* ReAl6 (Cmcm), 0.2 at.% Al-rich: PBEsol + dilute-defect thermodynamics (remark: the same calculation in r2SCAN missed its lab check on diffusion in compounds) Q_eff for Al vacancy-mediated diffusion, ∥ b, 300 °C (E_f + Em) 2.00 eV, Ea^eff (Al_i, b axis, 300 °C), formation + migration 1.75 eV